Simulation summary

PBEsol predicts that Ga1 O4 Ta1 (Pna2<sub>1</sub>, orthorhombic) has a volume of 10.7 Å³ per atom. SevenNet-0 (machine-learned potential) predicts that a neutral zirconium vacancy defect (next to 3 Se and 3 Te) in Hf1 Se3 Te3 Zr2 (P3m1, trigonal) (36-atom host supercell, chemical potentials taken from the elemental phases) (remark: doubtful: it includes the strain energy of another functional's geometry) has a defect formation energy of 3.40 eV. r²SCAN gives NbV3Mo2Si4 (Amm2) a theoretical band gap of 0.00 eV. HSE06 gives a neutral molybdenum vacancy defect in Mg1 Mo2 Si2 (P4/mbm, tetragonal) (30-atom host supercell, chemical potentials taken from the elemental phases) (remark: doubtful: it includes the strain energy of another functional's geometry) a defect formation energy of 2.55 eV.